{"formula": "subsurface interstitial N under the Si/Ti-terminated TiSi(210) surface", "case": "axes b < c < a, the most weakly bound atom of an adsorbed layer of 5.1 N atoms/nm² (5 per cell), with the others left on the surface, most stable site up to 2.15 Å deep", "xc": "rev-vdW-DF2", "height of N above the clean surface's top atoms [Å]": -1.92, "distance from N to the nearest Si [Å]": 1.95, "distance from N to the nearest Ti [Å]": 1.98, "distance from N to the nearest other N of the layer [Å]": 2.74, "Bader charge of N [e]": -1.72}
{"formula": "N at a subsurface interstitial site of Al-terminated NiAl(100)", "case": "1.5 N atoms/nm², lowest-energy site 2.15–4.3 Å below the surface", "xc": "rev-vdW-DF2", "height of N above the clean surface's top atoms [Å]": -4.13, "distance from N to the nearest Ni [Å]": 1.89, "distance from N to the nearest Al [Å]": 1.93, "Bader charge of N [e]": -2.16}
{"formula": "atomic N adsorbed on stepped Rh(211)", "case": "N coverage 5.6 atoms/nm² (4 per cell), most weakly bound adatom at its most stable site, the rest staying adsorbed", "xc": "rev-vdW-DF2", "remark": "metastable, as a structure with two adatoms bonded lies lower", "height of N above the clean surface's top atoms [Å]": 0.09, "distance from N to the nearest Rh [Å]": 2.02, "distance from N to the nearest other N of the layer [Å]": 3.83, "Bader charge of N [e]": -0.78}